α-cristobalite SiO2(101) with 4.9 single silanols per nm², band of the Si-O stretch of OH bonded to Si (mixed with the motion of the slab's own bonds; the higher in wavenumber of 2 such; 3 modes per cell) at the reacting site after the step O-MoCl4* + BEt3 → O-MoEtCl3* + BEt2Cl (earlier: MoCl5 binds at O-H and loses Cl as HCl), 1.6 nm² cell
functional: rev-vdW-DF2
remark: such values missed their lab check in r2SCAN+rVV10; the product may have lower forms
harmonic wavenumber (intensity-weighted mean): 938 cm-1